Simulation summary

At the r²SCAN with semicore states level, an O atom (bonded to 3 In and 1 Zn at 2.01 to 2.17 Å) in amorphous mixed oxide of indium, gallium and zinc in the atomic proportions 2:3:1 (defect-free, quenched sample 5) (remark: such values missed their lab check; a learned potential made the glass) shows a C_Q(¹⁷O) of 0.90 MHz.